TaSn2S3Se3 (space group P3m1)
functional: DFT-LDA
electronic density of states near the Fermi level (within about 0.2 eV): 0.278 states/eV per atom

Zn4AuCdBa2 (space group Pm, No. 6)
functional: PET-MAD-S 1.6 (machine-learned potential)
formation energy: -0.3 eV atom⁻¹

P2O2Te (space group I4/mmm, No. 139)
functional: r2SCAN meta-GGA
formation energy: 0.0 eV atom⁻¹

epsilon-Ti2N (space group P42/mnm), -2.4% biaxial strain in the (100) plane
functional: r2SCAN+D3(BJ)
E_strain: 13.75 meV per atom
average in-plane stress (σxx + σyy)/2 (tensile > 0): -7.822 GPa

chalcopyrite CdGeAs2
functional: N12
formation energy: -0.1 eV atom⁻¹
experimental value: formation enthalpy -64.8 kJ/mol, or -0.168 eV/atom

Sc2Y6CN (space group P4/mmm, No. 123), lattice fixed to that of Y6Ga2CN
functional: r2SCAN meta-GGA
electronic density of states near the Fermi level (within about 0.2 eV): 1.241 states/eV per atom

Ti2N2O (space group C2/m, No. 12)
functional: GGA-PBEsol
calculated smallest valence-to-conduction band gap at the same k-point: 1.259 eV

Sr3Sc2O7 (space group I4/mmm)
functional: AM05
remark: doubtful: the average over energy may be far from the value at the Fermi level itself, and can even change the other way
electronic density of states near the Fermi level (within about 0.4 eV): 0.912 states/eV per atom

Ag8Ni (space group I4/mmm)
functional: SevenNet-l3i5 (machine-learned potential)
formation energy: 0.1 eV atom⁻¹

Pd5Pt (space group P-62m)
functional: r2SCAN-L
electronic density of states near the Fermi level (within about 0.2 eV): 2.315 states/eV per atom

MgAl2O4 (space group Cmce)
functional: r2SCAN meta-GGA
formation energy: -3.2 eV atom⁻¹
experimental value: MgAl2O4 (spinel, Fd-3m): formation enthalpy -2299.3 kJ/mol (298 K)

Au2VTa5 (space group P-4m2, No. 115)
functional: MACE-MPA-0 (machine-learned potential)
formation energy: -0.1 eV atom⁻¹

Pb4CdS3Se2 (space group I4/mmm, No. 139)
functional: HSE06 hybrid DFT
calculated bandgap: 1.3 eV

Co2AlSn2 (space group P-3m1), -1% biaxial strain in the (10-10) plane
functional: HSE06 hybrid DFT
electronic density of states near the Fermi level (within about 0.2 eV): 0.245 states/eV per atom
E_strain: 2.596 meV per atom
average in-plane stress (σxx + σyy)/2 (tensile > 0): -2.601 GPa

ZrSrTeO6 (space group P312, No. 149), under 9 GPa
functional: HLE17
median optical transition energy: 9.997 eV

YSeCl (space group Pmmn, No. 59)
functional: rev-vdW-DF2
calculated smallest valence-to-conduction band gap at the same k-point: 2.229 eV